Computed values

1. hexagonal Pd2Si in P-62m, Pd excess of 0.2 at.%: PBEsol + transition-state theory with r²SCAN vibrations (remark: the same calculation in r2SCAN missed its lab check on diffusion in compounds; the vibrations may not be converged with the k-points; a lower path may exist; may not be converged with the cell's size; the crystal distorts easily, so it may depend on the cell; may be far off, as the crystal is nearly unstable) log10 of the mass-transport (not tracer) diffusion coefficient of whole formula units in cm²/s at 100 °C in the basal plane -37.3, log10 of the mass-transport (not tracer) diffusion coefficient of whole formula units in cm²/s at 300 °C in the basal plane -26.0, log10 of the mass-transport (not tracer) diffusion coefficient of whole formula units in cm²/s at 400 °C in the basal plane -22.8